{"formula": "BrF3 adsorbed on bare Cu(111)", "case": "coverage 1.14 per nm², reacted: split into Br (on Cu) and 3 × F (on Cu), 3 Br-F bonds opened", "xc": "vdW-DF2", "shortest bond from adsorbate Br to surface Cu [Å]": 2.58}